Formula	Space group	Case	Theory	Remark	Result
gas-phase reaction Al(N(CH3)2)(CH3)2 → Al(CH3)2 + N(CH3)2	-	-	CCSD(T)//PBE0-D3(BJ)	not checked against measurements	molar reaction enthalpy at 298 K 404.0 kJ/mol
freestanding 10-cation-layer (010) slab cleaved from bulk C2/m β-Ga2O3	-	indexing cell 12.2 Å × 3.0 Å × 5.8 Å, O-to-NH substitution density of 3 per 69 Å² per side	r²SCAN+rVV10	not checked against measurements	deviation of the cation interplanar spacing d_1,2 from its bulk value (planes indexed from the surface, averaged over the two film surfaces) -14.8 %; deviation of the cation interplanar spacing d_2,3 from its bulk value (planes indexed from the surface, averaged over the two film surfaces) 8.2 %; deviation of the cation interplanar spacing d_3,4 from its bulk value (planes indexed from the surface, averaged over the two film surfaces) -4.4 %; deviation of the cation interplanar spacing d_4,5 from its bulk value (planes indexed from the surface, averaged over the two film surfaces) 3.3 %; deviation of the cation interplanar spacing d_5,6 from its bulk value (planes indexed from the surface, averaged over the two film surfaces) -3.0 %
α-cristobalite SiO2(101) surface with 4.9 single silanol groups per nm²	-	C atom (in C12H15HfS; bonded to 3 H and C; one of 2 alike) of the adsorbed product of the step O-Hf(MeCp)2(OMe)* + H2S → O-Hf(MeCp)2(SH)* + MeOH (earlier: Hf(MeCp)2Me(OMe) binds at O-H and loses Me as CH4), θ = 0.61 nm⁻²	r²SCAN ΔSCF on r²SCAN+rVV10 geometries	not checked against measurements; the product may have lower forms	core-level C 1s binding-energy shift (relative to C bonded to 3 H and C in gaseous Hf(MeCp)2Me(OMe)) -0.13 eV; initial-state part of the C 1s shift (relative to C bonded to 3 H and C in gaseous Hf(MeCp)2Me(OMe)) 0.51 eV; final-state (screening) part of the C 1s shift (relative to C bonded to 3 H and C in gaseous Hf(MeCp)2Me(OMe)) -0.64 eV
bixbyite In2O3	-	point defect Cr_In, charge +1, spin 1, on the In site with 6 O at a mean 2.19 Å, about C2 symmetry, nucleus: In with 6 O at 2.12 to 2.32 Å, 3.82 Å from the atom with the most spin, mean of 2 alike	HSE06	the isotropic part lacks core polarization	isotropic hyperfine coupling constant a_iso for ¹¹⁵In 12.8 MHz; b(¹¹⁵In) (A∥ = a + 2b) 0.63 MHz
Cu2O	Pn-3m, cubic	point defect H_i, most stable geometry for each charge state	DD-r²SCAN	not checked against measurements	V_rel (q = 0) 2.1 Å³
reaction HCl* → Cl* + H* on Si-terminated CoSi2(111) precovered with 5.4 SiCl per nm²	-	periodic surface cell of 1.12 square nanometres	rev-vdW-DF2	-	stretched Cl-H bond length in the TS geometry (bond breaking) 1.52 Å; TS imaginary mode frequency with a frozen slab (absolute value) 603 cm^-1; transition-state net Bader charge of the adsorbate -0.26 e; ΔZPE‡ (forward) -0.10 eV
RhAl growth by thermal ALD on mixed Al/Rh-terminated RhAl(110) with the pulse sequence Rh(acac)(CO)2–AlCl3–H2	-	doses: 10 Pa for 2 s then 100 Pa for 10 s then 100 Pa for 10 s, with 5 s purges, acac: acetylacetonate	a mean-field microkinetic model on rev-vdW-DF2 (worse than guessing on published processes)	this model missed its lab check; the model has no sink for the precursor's carbon, so any that stays limits growth; saturation is unsure, as dense layers rebuild the surface; no growth of RhAl, with solid Al2O3 favoured; that may be false, as this functional puts deposition too far uphill; not yet steady	net growth per cycle of aluminum at a deposition temperature of 100 °C 0.00 atoms/nm²; net growth per cycle of rhodium at a deposition temperature of 100 °C 0.069 atoms/nm²
amorphous InGaZnO4 generated with a cooling rate of 3 K/ps	-	In atom (bonded to 6 O; 3.92 Å from the defect) at an O vacancy holding one H (charge -1; as H on metal; the missing O was bonded to 2 In and 1 Zn; nearest metals In at 1.8 Å, In at 1.8 Å, Zn at 2.0 Å, Ga at 3.0 Å and Ga at 3.4 Å)	HSE06 on r²SCAN geometries	such values missed their lab check, which had only other elements; a learned potential made the glass; metals trap two of the electrons, and in HSE06 such forms are almost never as stable as charge +1; the sign means little, as η is near 1	¹¹⁵In C_Q -144 MHz
m-ZrO2(-111) surface hydroxylated with 4.5 bridge-bonded OH per nm²	-	reaction O-H* + Hf(NMe2)4 → O-Hf(NMe2)3* + HNMe2 (first ligand exchange), 1.33 nm² simulation cell	transition-state theory on HSE06-D3(BJ)//r²SCAN+rVV10	r2SCAN+rVV10 missed its lab check on barriers	log10 of the rate coefficient in s⁻¹ for crossing the barrier out of the adsorbed state at 100 °C 11.5; log10 of the rate coefficient in s⁻¹ for crossing the barrier out of the adsorbed state at 200 °C 11.9; log10 of the rate coefficient in s⁻¹ for crossing the barrier out of the adsorbed state at 300 °C 12.1; log10 of the rate coefficient in s⁻¹ for crossing the barrier out of the adsorbed state at 400 °C 12.2
wurtzite ZnO co-doped with Li (25% of cation sites) and Sc (25% of cation sites)	-	no applied stress, one SQS realization with cell contents Zn24Li12Sc12O48, uniformly poled (one domain)	r²SCAN+rVV10	this method missed its lab check	piezoelectric strain coefficient d33,f of a laterally clamped film, along c 39.01 pm/V
TaN/o-HfO2/TaN stack in short circuit ((001)-oriented Pca2_1 film, N-terminated (111) electrodes)	-	monodomain film of 8 cation layers, rocksalt TaN electrodes strained to the film lattice, sharp interfaces, P relative to cubic fluorite	RPBE on r²SCAN+rVV10 geometries	the same calculation in HSE06 missed its lab check; an electrode reconstructed	electron barrier height for polarization directed away from the interface 1.58 eV; electron SBH at the interface on the head side of the polarization vector 3.04 eV; hole barrier height for polarization directed away from the interface 3.09 eV; Schottky barrier for holes ΦBp (P toward the contact) 1.63 eV
amorphous In-Zn mixed oxide with a molar In-to-Zn ratio of 1:2	-	Zn atom (bonded to 4 O; 3.12 Å from the defect) at interstitial H (charge +1; as a hydroxyl; nearest metals Zn at 2.5 Å, In at 2.5 Å, In at 2.7 Å, In at 2.7 Å and In at 2.8 Å)	r²SCAN	such values missed their lab check; a learned potential made the glass	electric quadrupole interaction constant C_Q(⁶⁷Zn) 21.4 MHz; asymmetry parameter of the nuclear quadrupole interaction 0.57
isolated neutral Ne–Y diatomic system	-	lowest-energy electronic solution found, classical scattering integral over the repulsive part of the pair potential, energy as ECM	scalar-relativistic PBE0	not checked against measurements	transport cross-section σtr at E = 100 eV 3.11 Å²; transport cross-section σtr at E = 300 eV 1.78 Å²; transport cross-section σtr at E = 1000 eV 0.891 Å²; transport cross-section σtr at E = 3000 eV 0.402 Å²
Si(100)-2×1 with the dangling bond of every dimer atom saturated by one F	-	etch step (*Ge)(*Si)SiF2 + HF(g) → (*Ge)SiF3 + *SiH (HF breaking the Si-Si back bond; once the site has reacted with 1 F2; Ge in place of one of the site's Si neighbours), lateral cell size: 1.18 nm²	r²SCAN+rVV10	-	interatomic distance between the newly bonded Si and F atoms in the product 1.57 Å; interatomic distance between the newly bonded Si and H atoms in the product 1.49 Å
a shorted capacitor of tetragonal (P4mm) BaTiO3 (001) between Co-ended CoAl(001) electrodes	-	17 cation planes thick, ending in BaO, CsCl-type CoAl strained to fit the film, abrupt single-domain model	r²SCAN+rVV10	not checked against measurements; carriers spilled into the film in r2SCAN+rVV10, so barriers and fields reflect a pinned band edge, not the interface	out-of-plane polarization ratio P_mid-film/P_bulk 75 %
formation of the Cl⁺ fragment ion from gaseous WSCl⁺ by neutral loss of WS	-	-	ωB97M-V//ωB97X-D3(BJ)	not checked against measurements; a ground state's spin is unsure	D(0 K) 9.33 eV